reaction CH₂C(O)O* + O* → CHC(O)O* + OH* on the Mo(110) surface / rev-vdW-DF2 (remark: this method missed its lab check) / activation barrier from the separately adsorbed reactants: 1.61 eV
reaction CH₂CCH₂* + O* → CH₂CCH* + OH* on the Ir(111) surface / rev-vdW-DF2 (remark: this method missed its lab check) / activation barrier from the separately adsorbed reactants: 1.39 eV
Si₂H₆* + Br* → SiH₃SiH₂* + HBr* on Si-terminated tetragonal MoSi₂(112) / optB88-vdW//rev-vdW-DF2 (remark: the same calculation in rev-vdW-DF2 missed its lab check; a lower path, on which other bonds change too, may exist) / activation barrier from the separately adsorbed reactants: 1.34 eV
the reaction NbCl5* + H* → NbCl4* + HCl* on Si-terminated NbSi2(10-12) / rev-vdW-DF2 (remark: this method missed its lab check; a lower path, on which other bonds change too, may exist) / activation barrier from the separately adsorbed reactants: 2.09 eV
reaction WF₆* + Si* → WF₅* + SiF* on the W(110) surface / rev-vdW-DF2 (remark: this method missed its lab check; an adsorbed state has a lower form, perhaps behind a barrier) / activation barrier from the separately adsorbed reactants: 0.72 eV
the reaction CH3NC(CH3)NC* + O* → CH2NC(CH3)NC* + OH* on Ru(10-15) / optB88-vdW//rev-vdW-DF2 (remark: the same calculation in rev-vdW-DF2 missed its lab check) / activation barrier from the separately adsorbed reactants: 1.57 eV
reaction CH₂CHCHCHCHCHCC* + O* → CHCHCHCHCHCHCC* + OH* on the Cu(111) surface / rev-vdW-DF2 (remark: this method missed its lab check) / activation barrier from the separately adsorbed reactants: 0.93 eV
surface reaction ScCl₃(ads) + AlH₂(ads) → AlH₂Cl(ads) + ScCl₂(ads) on Al/Sc-terminated Al₃Sc(111) / rev-vdW-DF2 (remark: this method missed its lab check; the saddle is only one stage's, and another may be higher; DFT didn't follow the whole path; the top lies below the separated reactants or products) / activation barrier from the separately adsorbed reactants: 0.68 eV
the reaction Rh(cod)(Cp)* + O* → Rh(cyclo[CH2CH2CHCHCH2CHCHCH])(Cp)* + OH* on Rh(111), cod: 1,5-cyclooctadiene / RPBE//rev-vdW-DF2 (remark: DFT didn't follow the whole path) / activation barrier from the separately adsorbed reactants: 1.73 eV
surface reaction Ta(CH₃)* + H* → Ta* + CH₄* on the Al-terminated Al₃Ta(110) surface / r²SCAN+rVV10//rev-vdW-DF2 (remark: the same calculation in rev-vdW-DF2 missed its lab check; the saddle is only one stage's, and another may be higher; a lower minimum lies just before the saddle; DFT didn't follow the whole path) / activation barrier from the separately adsorbed reactants: 0.35 eV
reaction Co(EtCp)* + H* → Co* + EtCpH* on Si-terminated CoSi2(111), EtCpH: 1-ethylcyclopentadiene / r²SCAN+rVV10//rev-vdW-DF2 (remark: the same calculation in rev-vdW-DF2 missed its lab check; the saddle is only one stage's, and another may be higher; DFT didn't follow the whole path; the saddle is mainly another motion than the bond's breaking) / activation barrier from the separately adsorbed reactants: 2.34 eV
the reaction H2* + Cl* → HCl* + H* on Si-terminated Mo3Si(110) / r²SCAN+rVV10//rev-vdW-DF2 (remark: the same calculation in rev-vdW-DF2 missed its lab check) / activation barrier from the separately adsorbed reactants: 1.12 eV